Computed values

With r2SCAN, we obtain for rhombohedral Au2AgSn4 (R-3m) a DOS within ~0.4 eV of EF of 0.381 states/eV per atom.
With rVV10, we obtain for a neutral Ni-on-Se antisite in NbNi2Te2Se (P-1) (36-atom cell, from the pure elements) a formation energy E_f of 2.64 eV.
Calculations on the (100) surface of Ca2CuF8 (C2/m) (8.9 Å film) with GAM yield a net spin moment of 0.09 μ_B/atom.
Calculations on P incorporated on the Li sublattice in rhombohedral LiLa2FeO6 (R-3) (1/4 substitution) with PBEsol (remark: not the ground state; doubtful: the cell isn't fully relaxed) yield a ΔE_sub of -1.90 eV.
Calculations on MoRu2Ni2 (I4mm) with PBEsol yield a cell volume per atom of 12.6 Å³ per atom.
Calculations on Pb incorporated on the Ca sublattice (12-fold site) in orthorhombic Ca2AsH (Cmcm) (1/16 substitution) with PBEsol yield a ΔE_sub of 2.53 eV.
With SOGGA, we obtain for Rh4Co4Hg4Al3Ga (P-43m) (remark: doubtful: it includes the strain energy of another functional's geometry) a ΔEf of -0.12 eV atom⁻¹.
Calculations on a neutral Ge vacancy in BaPdGe2 (R-3m) (52-atom cell) with BEEF-vdW yield a DOS within ~0.4 eV of EF of 0.374 states/eV per atom.
With PBEsol, we obtain for K3Na3Cd3Sn2PbS12 (C2) (remark: doubtful: it relaxed to a cell whose proportions differ from the given one's by over 8%) a ΔEf of -0.78 eV atom⁻¹.
With DD-RSH-CAM, we obtain for Pt incorporated on the Mo sublattice in 2H-molybdenum disulphide (1/8 substitution) a calculated widest gap in the density of states around EF of 0.764 eV and a calculated HOMO-LUMO gap of 0.764 eV.
With PBEsol, we obtain for Pd incorporated on the Pt sublattice in tetragonal Ba2CoPtO6 (I4/mmm) (1/4 substitution) (remark: not the ground state) a DOS within ~0.4 eV of EF of 0.640 states/eV per atom, a spin polarisation of the electronic states near the Fermi level of -60.07 %, a net magnetic moment of the simulation cell (spin only) of 19.35 μB and a maximum site-projected spin moment of 2.780 μB.
With SOGGA, we obtain for S incorporated on the O sublattice (next to 1 Ge and 2 Zr) in orthorhombic Zr2TiGeO8 (Cmmm) (1/32 substitution) a calculated widest gap in the density of states around EF of 1.089 eV and a calculated HOMO-LUMO gap of 1.089 eV.
With r2SCAN, we obtain for Hf incorporated on the La sublattice in tetragonal LaZnAl2Si (I4mm) (1/9 substitution) a ΔE_sub of 2.68 eV.
Calculations on the (10-11) surface of Cu6Zn (R-3) (4.2 Å film) with vdW-DF3-opt2 yield a work function Φ of 4.59 eV.
With PBEsol, we obtain for tetragonal NbNi2(001) (I4/mmm) (film 15.6 angstroms in thickness) a specific surface energy of 2.69 J m⁻².
With HSE06, we obtain for cubic Sc6In2O(111) (Fm-3m) (film 10.3 angstroms in thickness) a work function Φ of 3.89 eV.
With OFR2, we obtain for orthorhombic Ge3Sn2Pb3 (Fmm2) a DOS within ~0.4 eV of EF of 0.189 states/eV per atom.
With SevenNet-0+D3(BJ) (machine-learned potential), we obtain for a neutral Zr vacancy in K2Ag2ZrS4 (C2) (36-atom cell, from the pure elements) a formation energy E_f of 7.14 eV.
Calculations on monoclinic FeCo3Pt(010) (P2_1/m) (film 5.4 angstroms in thickness) with EAM (force field) yield a specific surface energy of 2.34 J m⁻².
Calculations on the (110) surface of Heusler ZrNi2In (Fm-3m) (8.8 Å film) with MS-PBEl yield a work function Φ of 3.88 eV.
Calculations on tetragonal vanadium monoxide(001) (P4/nmm) (film 17.9 angstroms in thickness) with HSE06 yield a calculated VBM–CBM gap of 0.00 eV.
Calculations on a neutral Pt vacancy defect (site 3 of 3) in orthorhombic La4Pt3Zn (Pmm2) (supercell of 32 atoms) with r2SCAN yield a DOS within ~0.4 eV of EF of 0.816 states/eV per atom.
With r2SCAN, we obtain for orthorhombic AuTlSb (Pna2_1) a ΔEf of -0.12 eV atom⁻¹.
Calculations on tetragonal Tl2HgSiTe4 (I-42m) with revPBE0 yield a calculated widest gap in the density of states around EF of 1.788 eV and a calculated HOMO-LUMO gap of 1.788 eV.
With mBJ, we obtain for InGa2P3 (P3m1) a calculated widest gap in the density of states around EF of 1.863 eV and a calculated HOMO-LUMO gap of 1.863 eV.
Calculations on Y incorporated on the Zr sublattice in monoclinic zirconium trisulfide (P2_1/m) (1/8 substitution) with vdW-DF2 (remark: doubtful: the moment doesn't fit the electron count, so bands are partly filled on this k-mesh) yield a net magnetic moment of the simulation cell (spin only) of 0.868 μB and a maximum site-projected spin moment of 0.102 μB.
Calculations on Sb incorporated on the Se sublattice (next to 4 Mg) in rhombohedral Mg3Zn4S5Se2 (R3m) (1/6 substitution) with SOGGA (remark: doubtful: the moment doesn't fit the electron count, so bands are partly filled on this k-mesh) yield a calculated widest gap in the density of states around EF of 0.500 eV and a calculated HOMO-LUMO gap of 0.000 eV.
With HSE12, we obtain for orthorhombic ordered In0.75Al0.25P0.25As0.75 (Pmm2) a calculated widest gap in the density of states around EF of 1.286 eV and a calculated HOMO-LUMO gap of 1.286 eV.
With PET-OMat-S (machine-learned potential), we obtain for Sn incorporated on the Ge sublattice in hexagonal Zr5Ge3 (P6_3/mcm) (1/12 substitution) a ΔE_sub of 0.84 eV.
Calculations on tetragonal TaPt2(001) (I4/mmm) (film 4.2 angstroms in thickness) with PBEsol yield a specific surface energy of 2.67 J m⁻².
Calculations on orthorhombic MgPt2Ga (Fmmm) with OFR2 yield a calculated VBM–CBM gap of 0.00 eV.
With GW (G0W0 from r2SCAN), we obtain for monoclinic ordered NbAs0.5P0.5 (C2) (remark: doubtful: the k-points may have missed a band edge, or a crossing of bands) a calculated widest gap in the density of states around EF of 0.238 eV and a calculated HOMO-LUMO gap of 0.238 eV.